DFT results

When migration of the argon interstitial in dinickel silicide [Pnma] (host Si pushed off its site and replaced by Ar in the relaxed initial state) is calculated with RPBE on rescaled r²SCAN geometries (remark: not checked against measurements; the whole cell distorts with the interstitial, so it may depend much on the cell's size; the small cell strains the interstitial, raising its energy; the small cell strains the saddle, raising its energy; one hop wasn't confirmed by a DFT saddle, so a barrier may be higher; a lower path may have been missed; reaching this path from the most stable site may cost more), the migration barrier for 3D diffusion without ZPE correction is 0.96 eV and the 3D diffusion barrier with r2SCAN zero-point correction is 0.95 eV.
We ran r²SCAN on migration of the chlorine interstitial in molybdenum hemicarbide [Pbcn] (remark: not checked against measurements; the lowest interstitial has a host atom off its site, which may take a high barrier to reach; in the undisturbed crystal it would dissolve less, bind to vacancies more strongly and perhaps move faster; the small cell strains the saddle, raising its energy; reaching this path from the most stable site may cost more) and found that its migration barrier for 3D diffusion without ZPE correction is 2.33 eV and its 3D migration energy barrier Em with zero-point correction is 2.33 eV.
When migration of the fluorine interstitial in Ta5N6 [P6_3/mcm] is calculated with PBEsol on rescaled r²SCAN geometries (remark: not checked against measurements; the real crystal is probably full of vacancies, unlike this ideal one), the migration barrier for 3D diffusion without ZPE correction is 3.84 eV and the 3D diffusion barrier with r2SCAN zero-point correction is 3.84 eV.
When migration of the oxygen interstitial in vanadium(IV) carbide [Fm-3m] (host C pushed off its site and replaced by O in the relaxed initial state) is calculated with r²SCAN (remark: not checked against measurements; run without spin, though r2SCAN would give the crystal moments; a lower path may have been missed), the migration barrier for 3D diffusion without ZPE correction is 3.94 eV and the 3D migration energy barrier Em with zero-point correction is 3.95 eV.